DFT results

- α-cristobalite SiO2(101) terminated by 4.9 non-geminal single silanol groups per nm², reaction Hf-O-H* + SiCl4 → Hf-O-SiCl3* + HCl (next cycle's ligand exchange; following O-H* + HfCl4 → O-HfCl3* + HCl and then O-HfCl3* + H2O → O-HfCl2(OH)* + HCl and then O-HfCl2(OH)* + H2O → O-HfCl(OH)2* + HCl and then O-HfCl(OH)2* + H2O → O-Hf(OH)3* + HCl; the grafted Hf is bonded to one O and one OH of the surface), 1.63 nm² surface cell: transition-state theory on HSE06-D3(BJ)//r²SCAN+rVV10 (remark: r2SCAN+rVV10 missed its lab check on barriers) log10 of the rate constant of crossing the barrier in s⁻¹ (from an intermediate, 300 °C) 4.4, log10 of the rate constant of crossing the barrier in s⁻¹ (from an intermediate, 400 °C) 5.6
- otherwise H-covered Si(001)-2×1, strained by +3.0% in its plane, reaction Cl* + H* → HCl(g) (recombinative desorption) at neighbouring atoms of two dimers in one row (Si-Cl and Si-H), 2.51 nm² cell: transition-state theory on r²SCAN+rVV10 (remark: this method missed its lab check on barriers; the products lie above the transition state) log10 of the rate constant of crossing the barrier in s⁻¹ (400 °C) -8.0, log10 of the rate constant of crossing the barrier in s⁻¹ (600 °C) -2.9, log10 of the rate constant of crossing the barrier in s⁻¹ (800 °C) 0.2, log10 of the rate constant of crossing the barrier in s⁻¹ (1000 °C) 2.4
- otherwise unpassivated Si(001)-(2×1), reaction Cl* + H* → HCl(g) (recombinative desorption) at the two atoms of one dimer (Ge-Cl and Ge-H), 2.36 nm² surface cell: transition-state theory on rev-vdW-DF2//r²SCAN+rVV10 (remark: r2SCAN+rVV10 missed its lab check on barriers; the products lie above the transition state) log10 of the rate constant of crossing the barrier in s⁻¹ (400 °C) 2.9, log10 of the rate constant of crossing the barrier in s⁻¹ (600 °C) 5.2, log10 of the rate constant of crossing the barrier in s⁻¹ (800 °C) 6.7, log10 of the rate constant of crossing the barrier in s⁻¹ (1000 °C) 7.8